First-principles data

Bis(ethylcyclopentadienyl)ruthenium adsorbed on a full inhibitor layer of isopropanol (bound by iPrOH → C3H7O* + ½ H2; 5.0 per nm²), less one molecule per cell, on clean TiN(100) (1.78 nm² surface unit cell) was studied in r²SCAN+rVV10 (remark: not checked against measurements), where its molecular ΔE_ads (negative for binding) equals -0.69 eV.
Within ωB97M-V//r²SCAN+rVV10, tris(dimethylamino)(methyl)silane adsorbed on amorphous Si₃N₄ with 4.3×10¹⁴ cm⁻² NH₂ and 4.3×10¹⁴ cm⁻² NH (1.16 nm² surface unit cell) (remark: not checked against measurements; one patch of a glass that a learned potential made; the slab has a lower form) is found to have a molecular ΔE_ads (negative for binding) of -0.88 eV.
Within rev-vdW-DF2//r²SCAN+rVV10, MoCl5 adsorbed on a full inhibitor layer of aniline (bound by aniline → C6H6N* + H*; 1.4 per nm²) on dried amorphous SiO2, with strained, exposed Si and 1.4 free OH per nm² (1.45 nm² cell) (remark: not checked against measurements; one patch of a glass that a learned potential made; the slab has a lower form) is found to have a molecular ΔE_ads (negative for binding) of -0.96 eV.
Mo(CO)6 adsorbed on a full inhibitor layer of iodoethane (bound by EtI + H* → C2H5* + HI; 4.5 per nm²), less one molecule per cell, on amorphous Al2O3 with 7.2 OH per nm² (1.11 nm² cell) was studied in ωB97M-V//r²SCAN+rVV10 (remark: not checked against measurements; one patch of a glass that a learned potential made; the slab has a lower form), where its molecular ΔE_ads (negative for binding) equals -0.65 eV.
Within optB88-vdW//r²SCAN+rVV10, (cyclopentadienyl)tris(dimethylamido)hafnium adsorbed on a full inhibitor layer of trimethylamine (bound by NMe3 → C3H8N* + ½ H2; 3.2 per nm²) on clean (0001) facet of Ru (1.57 nm² surface unit cell) (remark: not checked against measurements) is found to have a molecular ΔE_ads (negative for binding) of -0.99 eV.
Within rev-vdW-DF2//r²SCAN+rVV10, pentakis(dimethylamido)tantalum adsorbed on clean (110) facet of Mo (1.12 nm² surface unit cell) (remark: this method missed its lab check on desorption; the adsorbed molecule has a nearly broken bond) is found to have a molecular ΔE_ads (negative for binding) of -2.11 eV.
Within rev-vdW-DF2//r²SCAN+rVV10, MoF6 adsorbed on a full inhibitor layer of acetic acid (bound by AcOH → C2H3O2* + ½ H2; 7.4 per nm²), less one molecule per cell, on clean (110) facet of W (1.48 nm² surface unit cell) (remark: not checked against measurements; the adsorbed precursor is ionized, so this holds only at about one per cell) is found to have a molecular ΔE_ads (negative for binding) of -1.58 eV.
Within rev-vdW-DF2//r²SCAN+rVV10, iodoethane adsorbed on amorphous HfO₂ surface with an OH density of 6.7 nm⁻² (1.19 nm² surface unit cell) (remark: not checked against measurements; one patch of a glass that a learned potential made) is found to have a molecular ΔE_ads (negative for binding) of -0.71 eV.